Computed values

At the PBEsol+D3(BJ) level, AgZn2GaO4 in No. 42 shows a D(E) averaged from about 0.4 eV below to about 0.4 eV above EF of 0.289 states/eV per atom.
At the rev-vdW-DF2 level, NbW3S7Se in No. 8 shows a D(E) averaged from about 0.4 eV below to about 0.4 eV above EF of 0.303 states/eV per atom.
According to GGA-PBEsol, In at the Ti position in Ti4O5 in No. 87 (1 in 16) has a D(E) averaged from about 0.4 eV below to about 0.4 eV above EF of 0.426 states/eV per atom.
According to r2SCAN-L, a neutral interstitial He atom in CuIn in No. 87 (24-atom cell) has a D(E) averaged from about 0.4 eV below to about 0.4 eV above EF of 0.347 states/eV per atom.
According to GGA-PBEsol, ZrTiV2N4 in R3m has a D(E) averaged from about 0.4 eV below to about 0.4 eV above EF of 0.593 states/eV per atom.
According to GGA-PBEsol, Y2AuCuSi2 in No. 187 has a D(E) averaged from about 0.4 eV below to about 0.4 eV above EF of 0.469 states/eV per atom.
According to GGA-PBEsol, a neutral missing Ba atom in Ba2Au3Sn4As in No. 115 (30-atom cell) has a D(E) averaged from about 0.4 eV below to about 0.4 eV above EF of 0.435 states/eV per atom.
According to GGA-PBEsol, TaNiGe in No. 189 has a D(E) averaged from about 0.4 eV below to about 0.4 eV above EF of 0.688 states/eV per atom.
According to DFT-LDA, Bi at the Ge position (3-fold site) in La3Co2Ge4 in No. 12 (1 in 12) has a D(E) averaged from about 0.4 eV below to about 0.4 eV above EF of 0.724 states/eV per atom.
At the SCAN level, Ti2RuPt5 in No. 55 shows a D(E) averaged from about 0.4 eV below to about 0.4 eV above EF of 0.467 states/eV per atom.
According to r2SCAN+rVV10, As at the Co position in L10 CoPt (1 in 16) (remark: doubtful: the cells may be in different spin or electronic states, so their differences needn't come from the stated change) has a D(E) averaged from about 0.4 eV below to about 0.4 eV above EF of 0.737 states/eV per atom and a spin polarisation in the vicinity of the Fermi level of -61.08 %.
According to PBEsol+U+SOC, Ta at the Y position (site 1 of 2) in YSi3 in No. 139 (1 in 8) has a D(E) averaged from about 0.4 eV below to about 0.4 eV above EF of 0.394 states/eV per atom.